Computed values

At the r²SCAN level, rhombohedral Ru₄AlSi₃ in R3 shows a magnetic moment of 0.0 Bohr magnetons per atom.